According to HISS, O on Si's site in diamond cubic Si in Fd-3m (net spin 0 μB at charge 0 and 1 μB at charge -1) (remark: it has rearranged away from the named sites; a lower electronic state was found; such values missed their lab check) has a PL FWHM (0 K, electron capture, initial charge 0) of 0.14 eV and a spectral width of the emission at T = 0 K (h⁺ capture, initial q = -1) of 0.11 eV.
At the hybrid DFT (HSE06) level, the point defect Ni_Ba in rhombohedral barium metatitanate shows a d_NN(Ni–O) at q = -1 of 2.06 Å, an off-center displacement of Ni (charge state -1) of 1.43 Å, a d_NN(Ni–O) at q = -2 of 2.05 Å and an off-center displacement of Ni (charge state -2) of 1.41 Å.
At the r2SCAN+rVV10 level, a vacuum-separated Hf0.5Zr0.5O2 (100) slab containing 6 cation planes and constructed from the non-centrosymmetric orthorhombic structure (space group Pca2_1) (polar axis c, Hf and Zr in alternate planes, 1×2 cell, bare, doped with 2 Ga for Hf and 1 O vacancy per 51 Å² cell, dopants in the middle layers) (remark: not checked against measurements; the doped film is only metastable) shows an average ECN of Ga of 3.95, an average nearest-neighbor bond length of Ga of 1.873 Å, a mean Ga Bader charge of 1.94 e, a closest Ga···Ga contact distance of 4.95 Å, a shortest Ga–vacancy distance d(Ga–V_O) of 2.35 Å and a mean Δ(bond vector) far from dopants of 0.15 Å.
According to RPBE on r2SCAN+rVV10 geometries, (001)-oriented polar orthorhombic Hf0.5Zr0.5O2 (space group Pca2_1) between short-circuited tantalum-terminated TaN(111) electrodes (8 cation planes thick, ordered alloy, rock-salt TaN strained to fit the film, abrupt single-domain model, polarization counted from cubic fluorite, with 1/2 O removed and 1/2 F added for each outermost cation at its top interface, polarized away from the top interface) (remark: not checked against measurements; an electrode reconstructed in the reference capacitor) has a change in electron barrier height at the top interface relative to the stoichiometric interface of 0.16 eV.
At the DFT (r2SCAN) level, an O atom (neighbours Ga at 1.84 Å (which has 4 O), Ga at 1.87 Å (4 O), Zn at 2.06 Å (2 O); 3.32 Å from the defect) at an O vacancy (charge 0; the missing O was bonded to 2 Ga and 2 Zn; nearest metals Zn at 1.6 Å, Zn at 1.6 Å, Ga at 1.9 Å, Ga at 2.5 Å and Ga at 3.5 Å) in amorphous Ga-Zn oxide (Ga:Zn = 2:1) (remark: not checked against measurements; a learned potential made the glass; with the core hole its sign may differ) shows an initial-state ΔBE(O 1s) vs. the O mean in the defect-free film of 0.54 eV and a change in the atom's initial-state O 1s binding energy on introducing the defect of -0.26 eV.
At the rev-vdW-DF2 level, F-precovered Ru(0001) (11.8 × 10¹⁴ F cm⁻²): H2* → 2 H* (1.02 nm² cell) (remark: not checked against measurements) shows a reaction energy relative to isolated adsorbed species, without coadsorbate interactions of -0.10 eV.
At the rev-vdW-DF2 level, the band of the umbrella of CH3 bonded to Al (2 modes per cell) at the reacting site after the step Hf-O-H* + AlMe3 → Hf-O-AlMe2* + CH4 (earlier: HfCl4 binds at O-H and loses Cl as HCl, then H2O replaces the grafted group's Cl with OH, releasing HCl (three times)) on hydroxylated α-cristobalite SiO2(101) (single silanols, 4.9 OH/nm²) (1.6 nm² cell) (remark: such values missed their lab check in r2SCAN+rVV10; the product may have lower forms) shows an intensity-weighted mean harmonic frequency of 1166 cm⁻¹.
According to DD-RSH-CAM, interstitial Li in monoclinic As2Se3 in P21/c (remark: this charge state isn't settled) has a d_NN(Li–As) at q = -1 of 2.53 Å.
At the transition-state theory on RPBE//r2SCAN+rVV10 level, the reaction N-SiH2(NEt2)* + NH2 → N-SiH2(NEtCHMe)* + NH3 (hydrogen abstraction by a radical; following N-H* + SiH2(NEt2)2 → N-SiH2(NEt2)* + HNEt2; the grafted Si is bonded to one NH of the surface) on β-Si3N4(0001) with NH2 at 6.0 × 10¹⁴ cm⁻² and NH at 6.0 × 10¹⁴ cm⁻² (1.50 nm² cell) (remark: not checked against measurements) shows a base-10 logarithm of the forward reaction rate (s⁻¹ per vacant site) for the gaseous reactant at 1 Torr and 100 °C of 4.4, a base-10 logarithm of the forward reaction rate (s⁻¹ per vacant site) for the gaseous reactant at 1 Torr and 200 °C of 4.3, a base-10 logarithm of the forward reaction rate (s⁻¹ per vacant site) for the gaseous reactant at 1 Torr and 300 °C of 4.2 and a base-10 logarithm of the forward reaction rate (s⁻¹ per vacant site) for the gaseous reactant at 1 Torr and 400 °C of 4.2.
According to RPBE, the Σ11 (113) symmetric tilt grain boundary about the [1-10] axis in fluorite CoSi2, with Cl substituting for Co (1.07 solute atoms per nm²) (remark: not checked against measurements) has an E_seg at the most stable site vs. the same site type in bulk CoSi2 (negative if bound) of -0.64 eV.
According to DFT (PBEsol), pentatitanium trisilicide in No. 193 (Mn5Si3-type structure, in tension along [2-1-10], other stresses relaxed) (remark: not checked against measurements) has an engineering strain at the peak of the tensile stress–strain curve of 20 %.
According to DD-r2SCAN, the Ba_Hf-F_i associate in monoclinic hafnium(IV) oxide in No. 14 (in its lowest form at each charge) (remark: not checked against measurements) has a lowest of the three principal elastic dipole components, charge -1, Fermi level pinned to the VBM (positive = lattice dilation) of 15.5 eV, a middle principal elastic dipole moment at charge -1, Fermi level at VBM (sign convention: positive expands the crystal) of 29.1 eV and a largest elastic dipole eigenvalue at charge -1, Fermi energy at the valence-band maximum (positive if the lattice expands) of 41.6 eV.